First-principles data

Ca4Al (space group No. 72) was studied in r2SCAN, where its mean Bader basin volume (Ca) equals 29.9 Å³ and its mean Bader basin volume (Al) equals 62.6 Å³.